DFT results

CrAgAu6 (space group P4/mmm) by r²SCAN → permittivity at 633 nm (ε1) -13, permittivity at 633 nm (ε2) 10
AlPd$_{12}$Ti$_3$ (space group P4/mmm, #123) by r²SCAN → permittivity at 633 nm (ε1) -1.8, permittivity at 633 nm (ε2) 49
MgFeIr4Ga2 (space group P4/mmm) by r²SCAN → permittivity at 633 nm (ε1) 7.9, permittivity at 633 nm (ε2) 21
La3Tl2Sn5 (space group Cmmm) by r²SCAN → permittivity at 633 nm (ε1) -9.1, permittivity at 633 nm (ε2) 21
Be$_{23}$Ti$_6$ (space group Fm$\bar{3}$m, #225) by r²SCAN → permittivity at 633 nm (ε1) 2.0, permittivity at 633 nm (ε2) 24
Nb$_8$Ni$_2$PdSb$_4$ (space group I$\bar{4}$2m, #121) by r²SCAN → permittivity at 633 nm (ε1) 4.1, permittivity at 633 nm (ε2) 23
Al$_4$Ca$_2$Cu$_3$Zn (space group P$\bar{4}$m2, #115) by r²SCAN → permittivity at 633 nm (ε1) -13, permittivity at 633 nm (ε2) 11
Ni$_4$Y$_3$Zn$_7$ (space group C2/m, #12) by r²SCAN → permittivity at 633 nm (ε1) -7.1, permittivity at 633 nm (ε2) 19
SnV$_3$ (space group Cmcm, #63) by r²SCAN → permittivity at 633 nm (ε1) 4.0, permittivity at 633 nm (ε2) 23
CaNaNi (space group P$\bar{3}$m1, #164) by r²SCAN → permittivity at 633 nm (ε1) -3.9, permittivity at 633 nm (ε2) 5.9
Hf$_5$Si$_3$ (space group P6$_3$/mcm, #193) by r²SCAN → permittivity at 633 nm (ε1) 7.1, permittivity at 633 nm (ε2) 23
Bi$_2$In$_3$ (space group C2/c, #15) by r2SCAN+rVV10 → permittivity at 633 nm (ε1) -13, permittivity at 633 nm (ε2) 32
LaPdSn$_3$ (space group I4mm, #107) by r²SCAN → permittivity at 633 nm (ε1) -3.4, permittivity at 633 nm (ε2) 26
Cu$_4$Ge$_4$Lu$_3$ (space group Immm, #71) by r²SCAN → permittivity at 633 nm (ε1) 6.5, permittivity at 633 nm (ε2) 19
Cu$_8$Mg$_3$Sn (space group R3m, #160) by r²SCAN → permittivity at 633 nm (ε1) -13, permittivity at 633 nm (ε2) 23
AlCuGaMn (space group Pmmm, #47) by r²SCAN → permittivity at 633 nm (ε1) -0.27, permittivity at 633 nm (ε2) 17
Hf$_4$In$_5$Zn$_2$ (space group P2/m, #10) by r²SCAN → permittivity at 633 nm (ε1) 5.3, permittivity at 633 nm (ε2) 24
B$_2$Co$_3$Mg (space group P6/mmm, #191) by r²SCAN → permittivity at 633 nm (ε1) -3.0, permittivity at 633 nm (ε2) 14
ScMo2 (space group Fd-3m) by r²SCAN → permittivity at 633 nm (ε1) -6.5, permittivity at 633 nm (ε2) 36
Cu$_2$La$_3$Si$_4$ (space group C2/m, #12) by r²SCAN → permittivity at 633 nm (ε1) 2.2, permittivity at 633 nm (ε2) 19
La$_4$PSbSe$_2$ (space group P2/m, #10) by r2SCAN+rVV10 → permittivity at 633 nm (ε1) 7.0, permittivity at 633 nm (ε2) 2.8
PdPtSc (space group P6$_3$/mmc, #194) by r²SCAN → permittivity at 633 nm (ε1) 1.0, permittivity at 633 nm (ε2) 15
Ge$_4$MgPd$_3$Sr$_2$ (space group P$\bar{4}$m2, #115) by r²SCAN → permittivity at 633 nm (ε1) -9.5, permittivity at 633 nm (ε2) 10
Er4PdGa12 (space group Im-3m) by r²SCAN → permittivity at 633 nm (ε1) -5.6, permittivity at 633 nm (ε2) 28